crystal & case & functional & remark & mean length of the stretching bonds [Å] & Cartesian force constant between the bond's two atoms (along the bond) [eV/Å²] & share of the named motion in the band [%] \\
\hline
SiO₂ (amorphous, surface OH: 4.1 nm⁻²) & band of the antisymmetric C-H stretch of CH3 bonded to N (mixed with the symmetric C-H stretch of CH3 bonded to C; 7 modes per cell) at the reacting site after the step O-H* + Hf(NEtMe)4 → O-Hf(NEtMe)3* + HNEtMe, A_cell = 1.5 nm² & r2SCAN+rVV10 & one small patch, and a learned potential made the glass; the product may have lower forms & 1.097 & 28.5 & 80 \\